Simulation summary

According to LAK on r2SCAN geometries, an O atom (bonded to 1 In and 2 Ga; 3.68 Å from the defect) at interstitial H (charge +1; as a hydroxyl; nearest metals Zn at 2.4 Å, Ga at 2.5 Å, Zn at 2.7 Å, Zn at 3.3 Å and Zn at 3.3 Å) in low-density non-crystalline InGaZnO4 (mass density 4.75 g/cm³) (remark: such values missed their lab check; a learned potential made the glass; includes a lasting rearrangement of the glass) has a nuclear quadrupole coupling constant C_Q of ¹⁷O of 5.69 MHz.